First-principles data

Task: estimate the PBEsol result for LiO2Cl (C2/c).
Answer: ρ 2.580 g/cm3, ⟨dNN⟩ 1.713 Å, a-axis lattice constant 6.008 Å, length of lattice vector b 6.148 Å, c-axis length 5.940 Å and conventional unit-cell parameter β 119.2 °

Q: What does r2SCAN give for MgCdPt2In2 (P-4m2) (+1% biaxial strain in the (001) plane) (remark: doubtful)?
A: The total energy per atom referenced to zero strain is 1.597 meV atom⁻¹.

Task: estimate the r2SCAN result for VNbC (R3m).
Answer: ρλ figure of merit for basal-plane transport 11.85 10⁻¹⁶ Ω m² and c-axis resistivity scaling figure of merit (ρ0λ) 10.27 10⁻¹⁶ Ω m²

Q: What does LDA give for LiBiS2 (R-3m) (+1.5% biaxial strain in the (0001) plane, other dimensions held)?
A: The calculated min. direct gap is 1.154 eV.

Q: What does PBEsol give for Nb2MoCo (P4/mmm) (+2.4% uniaxial strain along [001])?
A: The magnetization M is 0.22 μB/atom.

Q: What does r2SCAN give for CdZn3S4 (R3m) (at 1.5 GPa)?
A: The (V − V0)/V0 is -1.976 %.

Q: What does PET-OMat-S (machine-learned potential) give for RbNaO (R-3m)?
A: The cell volume per atom is 23.3 Å³ per atom.

Task: estimate the PBEsol result for Ga3AlPN3 (Pm) (+0.8% uniaxial strain along [100]).
Answer: wavenumber of the lowest-lying optical phonon at the Brillouin zone centre (negative if imaginary) 92.21 cm^-1

Task: estimate the optPBE-vdW result for CsNaOsO4 (I-4).
Answer: ΔHf -1.50 eV per atom

Q: What does SCAN+rVV10 give for wolframite-type NiMoO4 (P2/c) (remark: not the ground state)?
A: The magnetization M is 0.33 μB/atom.

Q: What does r2SCAN give for MgAs2 (I4122) (+1.8% shear strain between [110] and [001])?
A: The calculated energy gap is 1.17 eV.

Task: estimate the r2SCAN result for Hg5SSe4 (R3m).
Answer: ΔHf -0.24 eV per atom

Task: estimate the r2SCAN+D3(BJ) result for InGa3Te3S (P3m1) (+1% biaxial strain in the (0001) plane).
Answer: total energy per atom referenced to zero strain 1.735 meV atom⁻¹ and mean in-plane stress (negative in compression) 0.928 GPa

Q: What does r2SCAN+rVV10 give for RaSrBr4 (R-3m)?
A: The effective mass of electrons is 0.32 m₀.

Q: What does HSE06 give for CaPb2SnTe4 (P2/m)?
A: The calculated energy gap is 0.89 eV.

Q: What does PET-OMAD-S (machine-learned potential) give for VW3CN3 (P-6m2)?
A: The bulk modulus is 357 GPa.